Calculated properties

MACE-MPA-0 (machine-learned potential) predicts that the Mg-Zn-Al compound Mg7Zn2Al2 [C2/m, no. 12] has a bulk modulus of 45 GPa.
PET-OMat-S+D3(BJ) (machine-learned potential) gives Nb2W2O11 (niobium tungsten oxide) [R-3m, no. 166] a bulk modulus of 45 GPa.